{"formula": "indium phosphide (InP)", "case": "Sn_In-Hᵢ pair, charge 0", "xc": "r2SCAN", "remark": "such values missed their lab check, which had only other elements; one k-point can split like atoms by about 0.3 eV", "initial-state P 2p core-level binding energy shift relative to the pristine crystal for an atom 0.8 Å from the defect center [eV]": 0.05, "average change in indium 3d binding energy from its perfect-crystal value for 3 atoms 2.7 Å from the defect center (initial-state approximation) [eV]": -0.04, "average change in phosphorus 2p binding energy from its perfect-crystal value for 5 atoms 4.2 Å from the defect center (initial-state approximation) [eV]": 0.05, "average change in phosphorus 2p binding energy from its perfect-crystal value for 3 atoms 4.3 Å from the defect center (initial-state approximation) [eV]": -0.06, "average change in indium 3d binding energy from its perfect-crystal value for 4 atoms 4.9 Å from the defect center (initial-state approximation) [eV]": 0.03, "average change in indium 3d binding energy from its perfect-crystal value for 3 atoms 6.5 Å from the defect center (initial-state approximation) [eV]": -0.09}